DFT results

Formula & Symmetry & Case & Method & Result \\
\hline
ordered Ta$_{0.5}$Nb$_{0.5}$N & Amm2 & (100) surface, 4.4 Å thick film & SCAN & work function Φ 4.2 eV \\
ordered Si$_{1.5}$Ge$_{1.5}$N$_{4}$ & Pm & V$_{\mathrm{Si}}$[0] center (site 1 of 3), supercell size: 28 atoms & DFT-PBEsol & average outward displacement of the defect's nearest neighbors 0.056 Å; largest displacement of a host atom 0.241 Å \\